DFT results

According to vdW-DF2, PdPtGe₂S₈ (#12) (remark: doubtful: it includes the strain energy of another functional's geometry) has a mixing enthalpy with respect to P2/m PdGeS₄ and P2/m PtGeS₄ of -0.198 meV per atom.